When Zr on Al's site in AlSb (space group F-43m) is calculated with hybrid DFT (HSE06), the d$_{NN}$(Zr–Sb) at q = +1 is 2.78 Å and the displacement of Zr from the lattice site in charge state +1 is 0.17 Å.